First-principles data

PBEsol+D3(BJ) run on ordered Sb2Se1.5Te0.75S0.75, freestanding sheet (remark: doubtful: it includes the strain energy of another functional's geometry) finished: enthalpy of formation = -0.11 eV atom⁻¹